## second transition structure in the aqueous cleavage of the silicon-silicon bond of Si(SiH3)F2-SiH3 (a cluster model of silicon) by water, 6 further explicit waters, in pure water, associative path; at this point: Si-Si breaks
ωB97M-V/SMD//B3LYP-D4 results
Si(central)–Si(leaving) Wiberg index: 0.12
IAO charge on the central Si atom: 1.59 e
IAO-derived partial atomic charge on the Si being displaced: -0.28 e